According to RPBE ΔSCF on r²SCAN+rVV10 geometries, an In atom (bonded to 3 C, and to N of the surface) of intact adsorbed InMe3 on uncovered, distorted (100) face of TaN in its cubic phase (coverage 0.65 × 10¹⁴ cm⁻²) (remark: not checked against measurements; the thin slab distorts; the surface is metastable, as it has a lower form; the slab is probably too thin, so it may be 0.4 eV off; at best metastable, as a reacted form is lower) has a work-function-corrected In 3d5/2 core-level shift relative to In bonded to 3 C in gaseous InMe3 (adsorbate-free surface Φ added) of -2.15 eV.
At the RPBE ΔSCF on r²SCAN+rVV10 geometries level, an In atom (in C2H6In; bonded to 2 C, and to N and Ti of the surface) of the adsorbed product of the step InMe3 → InMe2* + Me* on clean TiN(100) (coverage 0.86 × 10¹⁴ cm⁻²) (remark: not checked against measurements; the product may have lower forms) shows a work-function-corrected In 3d5/2 core-level shift relative to In bonded to 3 C in gaseous InMe3 (adsorbate-free surface Φ added) of -4.10 eV.